Calculated properties

Formula; Space group; Theory; Remark; Result
Ca2CeHfP4; P2/m; DFT (r2SCAN); -; "average QTAIM charge of Ca 1.44 e; average QTAIM charge of Ce 1.70 e; average QTAIM charge of Hf 1.99 e; average QTAIM charge of P -1.64 e"
VCr4Ir5; P4/mmm; DFT (r2SCAN); -; "V 3d partial density of states at the Fermi level per eV per V atom 1.44; Cr 3d partial density of states at the Fermi level per eV per Cr atom 1.05; Ir 5d partial density of states at the Fermi level per eV per Ir atom 0.75"
Mg4IrPd3; P4/mmm; DFT (r2SCAN); metallic, and in good metals electrons carry most of the heat; "Pugh ratio (K/G) 2.49; longitudinal wave velocity 4.66 km s⁻¹; shear sound velocity 2.38 km s⁻¹; vm 2.67 km s⁻¹; TD 319 K; minimum lattice thermal conductivity 0.85 W/mK"
Pd8Ge2As; C2/m; DFT (r2SCAN); -; "volume-specific absorption cross-section σ_abs/V of a small sphere in H₂O (400–700 nm) 18 μm²/μm³; volume-specific absorption cross-section σ_abs/V of a small sphere in H₂O (700–1350 nm) 6.0 μm²/μm³"
Y6InAs2Se3; C2/m; r2SCAN+rVV10; -; "unscreened Drude plasma energy 3.14 eV; lowest principal unscreened plasma frequency 2.98 eV; lowest bulk plasmon energy 15.96 eV; solar energy absorption of an opaque layer 60 %; luminous transmittance of a 10 nm thick film 52 %; width of the hyperbolic region 0.00 eV"
TiNi15Ge4; P4/mmm; DFT (r2SCAN); -; "electric field gradient Vzz at Ti 1.05 ×10²¹ V/m²; η of the EFG at Ti 0.00; magnitude of e²qQ/h at the Ti site 6.29 MHz; frequency of the uppermost Ti NQR line 1.35 MHz"
Sr3PbTe4; Pmmm; r2SCAN+rVV10; -; "average Bader volume of Sr 20.6 Å³; average Bader volume of Pb 28.2 Å³; average Bader volume of Te 50.4 Å³"
MoPt2-type VNi2; -; DFT (r2SCAN); -; ΔHf -0.23 eV per atom